{"compound": "adsorbate-free Ta(110)", "system": "Pt atom (in C8H13Pt; bonded to 3 C, and to 4 Ta of the surface) of reacted Pt(MeCp)Me3 (split into C8H13Pt (on Ta) and CH3 (on Ta)), coverage 0.81 per nm²", "method": "r²SCAN on r²SCAN+rVV10 geometries", "remark": "other products may be lower", "Q_Bader of Pt (ground state) [e]": -0.44, "Q_Bader of Pt (final state, incl. core-hole charge) [e]": -0.35, "core-hole-induced increase in the adsorbate's Bader electron count (overestimates CT)": 0.82}
{"compound": "amorphous TaB₂ with one Ta atom replaced by Pt", "system": "mean over sites", "method": "r2SCAN", "remark": "a learned potential made the glass", "Bader charge of Pt [e]": -0.67, "atomic volume of Pt from Bader analysis [Å^3]": 17.2, "local magnetic moment of Pt [Bohr magnetons]": 0, "dNN of Pt [Å]": 2.12}
{"compound": "tantalum diboride", "space_group": "P6/mmm, No. 191", "system": "platinum diffusion via vacancies, on Ta's site, paired with a vacancy of Ta", "method": "r2SCAN", "QB(Pt, TS) from Bader charge analysis [e]": -0.66, "Pt magnetic moment at the saddle point [Bohr magnetons]": 0, "defect relaxation volume in the saddle-point configuration [Å^3]": 6.9, "nearest platinum-boron distance at the transition state [Å]": 2.12, "nearest platinum-tantalum distance at the transition state [Å]": 2.65}
{"compound": "sapphire (alumina)", "system": "Ptᵢ, charge +4, atom: Pt with 6 O at 1.98 Å and 2 Al at 2.37 Å, part of the defect", "method": "r2SCAN", "remark": "metastable, as the same atoms form a lower defect", "QTAIM atomic charge of Pt in the ground state [e]": 1.24}
{"compound": "bare Pt(111)", "system": "surface Pt atom (bonded to 9 Pt, and to O of the adsorbate; level with the adsorbate-free surface's top heavy atom; one of 2 alike) beside the adsorbed product of the step OMe* → O* + CH3* (earlier: OMe is adsorbed alone), coverage 0.94 per nm²", "method": "r²SCAN on r²SCAN+rVV10 geometries", "remark": "the program warned about the relaxation's electronic state; the product may have lower forms", "Q_Bader of Pt (ground state) [e]": 0.21, "Q_Bader of Pt (final state, incl. core-hole charge) [e]": 0.21}
{"compound": "Ti₂CN", "space_group": "I4₁/amd, No. 141", "system": "migration of the platinum interstitial, an ordered alloy", "method": "r2SCAN", "QB(Pt, TS) from Bader charge analysis [e]": -0.21, "Pt magnetic moment at the saddle point [Bohr magnetons]": 0, "defect relaxation volume in the saddle-point configuration [Å^3]": 27.0, "nearest platinum-nitrogen distance at the transition state [Å]": 1.92, "nearest platinum-carbon distance at the transition state [Å]": 1.93, "nearest platinum-titanium distance at the transition state [Å]": 2.12}
{"compound": "molybdenum phosphide", "space_group": "P6̄m2, No. 187", "system": "platinum diffusion via vacancies, on Mo's site, paired with a vacancy of Mo", "method": "r2SCAN", "remark": "a structure wasn't relaxed in its final electronic state", "QB(Pt, TS) from Bader charge analysis [e]": -0.41, "Pt magnetic moment at the saddle point [Bohr magnetons]": 0.03, "defect relaxation volume in the saddle-point configuration [Å^3]": 7.1, "nearest platinum-phosphorus distance at the transition state [Å]": 2.30, "nearest platinum-molybdenum distance at the transition state [Å]": 2.79}
{"compound": "amorphous Pd₈₀Si₂₀ with one added Pt atom", "system": "relaxed from the largest voids, mean over sites", "method": "r2SCAN", "remark": "a learned potential made the glass", "QB(Pt) at the TS of the lowest-Ea hop [e]": -0.55, "Bader volume of Pt at the saddle point of the lowest-barrier hop [Å^3]": 18.1, "local magnetic moment of Pt at the transition state of the lowest-barrier jump [Bohr magnetons]": 0, "dNN(Pt) at the saddle point of the lowest-barrier hop [Å]": 2.39}
{"compound": "β-Si₃N₄ (0001) surface without adsorbates", "system": "Pt atom (in C8H12Pt; bonded to 3 C, and to N of the surface) of reacted Pt(MeCp)Me3 (split into C9H15Pt (on N and Si) and H (on N)), coverage 0.67 per nm²", "method": "r²SCAN on r²SCAN+rVV10 geometries", "remark": "the surface is metastable, as it has a lower form; other products may be lower", "Q_Bader of Pt (ground state) [e]": 0.53, "Q_Bader of Pt (final state, incl. core-hole charge) [e]": 0.55, "core-hole-induced increase in the adsorbate's Bader electron count (overestimates CT)": 0.34}